DFT results

formula, symmetry, system, functional, remark, result
LaMnNbO6, P312, -, DFT (PBEsol), without LO-TO splitting, highest-frequency Γ mode without LO–TO splitting 720 1/cm
BeCd4Se5, "R3m, no. 160", -, hybrid DFT (HSE06), -, "computed direct gap E_g,dir 1.724 eV"
InAlO3, "P6_3/mmc, no. 194", at 3 GPa, DFT (PBEsol), -, computed electronic band gap 2.39 eV
BiSbTe3, P2/m, at 1 GPa, r²SCAN+D3(BJ), -, cell length a 7.476 Å; b-axis length 4.306 Å; lattice constant c 10.52 Å; D_calc 7.207 g/cc; mean nearest-neighbour (NN) spacing 3.035 Å; minimum first-shell distance around Te 2.980 Å
Mg4TaNbN6, "Cm, no. 8", at 5 GPa, SCAN+rVV10, -, "computed direct gap E_g,dir 2.150 eV"
In2Al2NP3, "Pmm2, no. 25", -, GFN1-xTB (tight binding), -, lowest zone-centre optic mode frequency (negative when imaginary) 55.61 1/cm
CaGa2P2O7, "R32, no. 155", -, DFT (r2SCAN), -, lowest zone-centre optic mode frequency (negative when imaginary) 54.41 1/cm
Ti2ZnN MAX phase, -, -1.2% uniaxial strain along [1-100], DFT (r2SCAN), -, lowest zone-centre optic mode frequency (negative when imaginary) 84.35 1/cm
BNbO4, "I-4, no. 82", -, PET-OMat-S (machine-learned potential), -, C44 43.18 GPa; polycrystalline Poisson's ratio ν (Hill average) 0.336; polycrystalline longitudinal elastic wave velocity v_l 7.543 km s⁻¹; transverse sound velocity v_t of the polycrystalline aggregate 3.745 km s⁻¹; Θ_D (elastic) 470.5 K
InAl4P3As2, "I-4m2, no. 119", -, DFT (LDA), -, lowest zone-centre optic mode frequency (negative when imaginary) 55.01 1/cm
La2CoGe, "R3m, no. 160", -, DFT (r2SCAN), -, ΔH_f -0.42 eV per atom
BeZn2SSe2, "Imm2, no. 44", -, DD-PBE0, -, computed electronic band gap 3.25 eV
GeSbSe3, "R-3, no. 148", -, PBEsol+D3(BJ), -, ΔH_f -0.23 eV per atom
Ga4P3Sb, "I-42m, no. 121", -, N12, -, ΔH_f -0.32 eV per atom
Ti2S2SeTe, "P3m1, no. 156", -, rVV10, without LO-TO splitting, highest-frequency Γ mode without LO–TO splitting 343 1/cm
Nb2RuMo, "C2/m, no. 12", -, SG4, -, density of states N(E) averaged over approximately E_F ± 0.2 eV 0.724 states/eV per atom; Fermi-surface average of v_F 5.362 10⁵ m/s
NbIrAgAl, "F-43m, no. 216", -, DFT (PBEsol), -, ΔH_f -0.30 eV per atom
CaN2Cl2, "C2/m, no. 12", -, r²SCAN+D3(BJ), without LO-TO splitting, highest-frequency Γ mode without LO–TO splitting 2411 1/cm
Ti4LiCu, "Cmmm, no. 65", -, DFT (PBEsol), doubtful: it relaxed to a cell whose proportions differ from the given one's by over 8%, density of states N(E) averaged over approximately E_F ± 0.4 eV 0.831 states/eV per atom
CdBe3S3Se, "Pmm2, no. 25", +3% uniaxial strain along [100], DFT (PBEsol), -, lowest zone-centre optic mode frequency (negative when imaginary) 68.73 1/cm
Li2ZrCl6, R-3, -, r²SCAN+D3(BJ), -, cell volume per atom 22.4 A^3/atom
Rb2SnCl2Br4, "C2/m, no. 12", -, DFT (r2SCAN), -, static dielectric constant ε_0 6.9
AuInGa2, "P4/mmm, no. 123", -, PET-OMat-S (machine-learned potential), without LO-TO splitting, highest-frequency Γ mode without LO–TO splitting 131 1/cm
Ga4B2As3Sb3, "P3m1, no. 156", +0.5% biaxial strain in the (0001) plane, DFT (r2SCAN), -, relative change in the (0001) interplanar spacing -0.188 %